DFT results

amorphous Ge25As20S55 was studied in r2SCAN+D3 (remark: a learned potential made the glass), where its formation energy equals -0.178 eV/atom. Within r2SCAN, Cu50Y50 metallic glass (remark: a learned potential made the glass) is found to have a density of 5.807 g/cm³, a mean coordination of 11.7, a mean bond length of 3.111 Å and a formation energy of -0.143 eV/atom. a-HfO1.15N0.567 was studied in r2SCAN (remark: a learned potential made the glass), where its static dielectric constant equals 23.7. Within r2SCAN, amorphous 46.8SnO2–31.9ZnO–14.9SiO2–6.4In2O3 (mol%) (remark: a learned potential made the glass) is found to have a static dielectric constant of 12.7. Within r2SCAN with HSE06's shift, amorphous 40Ta2O5–20Bi2O3–40TiO2 (mol%) (remark: a learned potential made the glass) is found to have a calculated Tauc gap of 4.04 eV and a refractive index at 633 nm of 2.281. Within r2SCAN+rVV10, a-C65B28N7 (ρ = 2.896 g/cm³) (remark: a learned potential made the glass) is found to have a Young's modulus of 500 GPa, a mean coordination of 3.71, a mean bond length of 1.550 Å, a formation energy of 0.344 eV/atom and a pressure of 11 GPa. amorphous Hf59Al24Ta17 oxide was studied in r2SCAN+rVV10 (remark: a learned potential made the glass), where its density equals 8.058 g/cm³, its Young's modulus equals 145 GPa, its mean coordination of the cations equals 5.96, its mean bond length equals 2.036 Å and its formation energy equals -3.48 eV/atom. Within r2SCAN+rVV10, amorphous 75.8TiO2–24.2Bi2O3 (mol%) (remark: a learned potential made the glass) is found to have a density of 6.209 g/cm³, a Young's modulus of 87.1 GPa, a mean coordination of the cations of 5.71, a mean bond length of 2.106 Å and a formation energy of -2.64 eV/atom.